Computed values

crystal & system & theory & remark & result \\
\hline
a-InGaO (In:Ga = 1:1) & In atom (bonded to 5 O; to 6 O without the defect; 2.72 Å from the defect) at an O vacancy (charge 0; the missing O was bonded to 2 In and 1 Ga; nearest metals Ga at 1.5 Å, In at 1.7 Å, In at 2.7 Å, Ga at 3.1 Å and Ga at 3.2 Å) & HSE06 on r2SCAN geometries & such values missed their lab check, which had only other elements; a learned potential made the glass & ¹¹⁵In nuclear quadrupole coupling constant (C_Q) 351 MHz \\
non-crystalline In–Ga–Zn oxide with [In]:[Ga]:[Zn] = 3:1:1 & In atom (bonded to 6 O at 2.11 to 2.36 Å), pristine, quenched model 1 & HSE06 on r2SCAN geometries & such values missed their lab check, which had only other elements; a learned potential made the glass & ¹¹⁵In nuclear quadrupole coupling constant (C_Q) 180 MHz \\
amorphous InGaZnO$_4$ & In atom (bonded to 5 O; 2.59 Å from the defect) at interstitial H (charge +1; as a hydroxyl; nearest metals Zn at 2.5 Å, Ga at 2.5 Å, In at 2.6 Å, In at 3.4 Å and In at 3.4 Å) & HSE06 on r2SCAN geometries & such values missed their lab check, which had only other elements; a learned potential made the glass & ¹¹⁵In nuclear quadrupole coupling constant (C_Q) 254 MHz \\
non-crystalline In–Ga–Zn oxide with [In]:[Ga]:[Zn] = 2:1:2 & In atom (bonded to 6 O at 2.09 to 2.31 Å), pristine, quenched model 1 & HSE06 on r2SCAN geometries & such values missed their lab check, which had only other elements; a learned potential made the glass & ¹¹⁵In nuclear quadrupole coupling constant (C_Q) 180 MHz \\
non-crystalline In–Ga–Zn oxide with [In]:[Ga]:[Zn] = 2:2:1 & In atom (bonded to 6 O at 2.03 to 2.42 Å), pristine, quenched model 5 & LAK on r2SCAN geometries & such values missed their lab check, which had only other elements; a learned potential made the glass & ¹¹⁵In nuclear quadrupole coupling constant (C_Q) -360 MHz \\
amorphous In$_2$O$_3$ & In atom (bonded to 6 O; to 5 O without the defect; 2.71 Å from the defect) at interstitial H (charge -1; as a hydroxyl; nearest metals In at 2.7 Å, In at 2.9 Å, In at 2.9 Å, In at 3.0 Å and In at 3.2 Å) & LAK on r2SCAN geometries & such values missed their lab check, which had only other elements; a learned potential made the glass; the structure isn't a minimum in HSE06; it may ionize in a larger cell; metals trap two of the electrons, and in HSE06 such forms are almost never as stable as charge +1; includes a lasting rearrangement of the glass & ¹¹⁵In nuclear quadrupole coupling constant (C_Q) 146 MHz \\
amorphous In-Ga-Zn oxide (In:Ga:Zn = 10:1:1) & In atom (bonded to 4 O; 3.05 Å from the defect) at an O vacancy holding one H (charge -1; as H on metal; the missing O was bonded to 3 In; nearest metals In at 2.1 Å, In at 2.1 Å, In at 3.1 Å, In at 3.6 Å and Ga at 3.7 Å) & LAK on r2SCAN geometries & such values missed their lab check, which had only other elements; a learned potential made the glass; it may ionize in a larger cell; metals trap two of the electrons, and in HSE06 such forms are almost never as stable as charge +1; includes a lasting rearrangement of the glass & ¹¹⁵In nuclear quadrupole coupling constant (C_Q) 261 MHz \\
non-crystalline In–Ga–Zn oxide with [In]:[Ga]:[Zn] = 3:1:2 & In atom (bonded to 6 O; to 5 O without the defect; 3.74 Å from the defect) at an O vacancy (charge 0; the missing O was bonded to 3 In and 1 Zn; nearest metals Zn at 1.6 Å, In at 1.9 Å, In at 2.5 Å, In at 2.9 Å and In at 3.1 Å) & LAK on r2SCAN geometries & such values missed their lab check, which had only other elements; a learned potential made the glass; it may ionize in a larger cell & ¹¹⁵In nuclear quadrupole coupling constant (C_Q) -317 MHz \\
non-crystalline In–Ga–Zn oxide with [In]:[Ga]:[Zn] = 5:1:3 & In atom (bonded to 5 O; 3.92 Å from the defect) at interstitial H (charge -1; as H on metal; nearest metals In at 2.0 Å, In at 2.1 Å, In at 2.3 Å, Zn at 2.8 Å and Ga at 3.4 Å) & LAK on r2SCAN geometries & such values missed their lab check, which had only other elements; a learned potential made the glass; usually not the lowest form at this charge & ¹¹⁵In nuclear quadrupole coupling constant (C_Q) -208 MHz \\
non-crystalline In–Ga–Zn oxide with [In]:[Ga]:[Zn] = 1:1:4 & In atom (bonded to 5 O at 2.12 to 2.20 Å), pristine, quenched model 1 & r2SCAN with semicore states & such values missed their lab check, which had only other elements; a learned potential made the glass & ¹¹⁵In nuclear quadrupole coupling constant (C_Q) 240 MHz \\
a-InZnO (In:Zn = 2:1) & In atom (bonded to 5 O at 2.10 to 2.23 Å), pristine, quenched model 2 & LAK on r2SCAN geometries & such values missed their lab check, which had only other elements; a learned potential made the glass & ¹¹⁵In nuclear quadrupole coupling constant (C_Q) 216 MHz \\
non-crystalline In–Ga–Zn oxide with [In]:[Ga]:[Zn] = 2:1:3 & In atom (bonded to 6 O at 2.12 to 2.35 Å), pristine, quenched model 1 & r2SCAN & such values missed their lab check, which had only other elements; a learned potential made the glass & ¹¹⁵In nuclear quadrupole coupling constant (C_Q) 226 MHz; EFG tensor asymmetry 0.80 \\
a-InGaO (In:Ga = 3:1) & In atom (bonded to 6 O at 2.13 to 2.43 Å), pristine, quenched model 3 & r2SCAN with semicore states & such values missed their lab check, which had only other elements; a learned potential made the glass & ¹¹⁵In nuclear quadrupole coupling constant (C_Q) 134 MHz \\
non-crystalline In–Ga–Zn oxide with [In]:[Ga]:[Zn] = 2:3:1 & In atom (bonded to 6 O; 3.78 Å from the defect) at interstitial H (charge -1; as H on metal; nearest metals In at 1.8 Å, Ga at 1.8 Å, Zn at 2.8 Å, Ga at 3.0 Å and In at 3.1 Å) & LAK on r2SCAN geometries & such values missed their lab check, which had only other elements; a learned potential made the glass; usually not the lowest form at this charge & ¹¹⁵In nuclear quadrupole coupling constant (C_Q) 189 MHz \\
non-crystalline In–Ga–Zn oxide with [In]:[Ga]:[Zn] = 2:1:1 & In atom (bonded to 5 O at 2.09 to 2.21 Å), pristine, quenched model 7 & r2SCAN with semicore states & such values missed their lab check, which had only other elements; a learned potential made the glass; the sign means little, as η is near 1 & ¹¹⁵In nuclear quadrupole coupling constant (C_Q) 112 MHz \\
non-crystalline In–Ga–Zn oxide with [In]:[Ga]:[Zn] = 1:1:2 & In atom (bonded to 5 O at 2.09 to 2.16 Å), pristine, quenched model 4 & LAK on r2SCAN geometries & such values missed their lab check, which had only other elements; a learned potential made the glass & ¹¹⁵In nuclear quadrupole coupling constant (C_Q) 292 MHz \\